DFT results

Within RPBE + Boltzmann transport, Al8Mo3 (C2/m) (remark: the same calculation in r2SCAN missed its lab check; it has a gap in HSE06, so may be no metal) is found to have a phonon-limited electrical resistivity along the a axis at 373 K, ρ_xx of 233 uOhm cm, a phonon-limited resistivity at 373 K, yy component, along b of 468 uOhm cm, a zz component of the phonon-limited resistivity tensor at 373 K of 248 uOhm cm, a phonon-limited resistivity at 373 K, xz component of -64.4 uOhm cm and a direction-averaged phonon-limited resistivity at 373 K of 270 uOhm cm.
Within r2SCAN + Boltzmann transport, C54 TiGe2 (Fddd) (a < b < c axis setting) (remark: this method missed its lab check) is found to have a ρ_a(373 K), phonon-limited of 16.6 uOhm cm, a phonon-limited electrical resistivity along b at 373 K of 20.0 uOhm cm, a c-axis phonon-limited resistivity at 373 K of 17.5 uOhm cm and a direction-averaged phonon-limited resistivity at 373 K of 17.9 uOhm cm.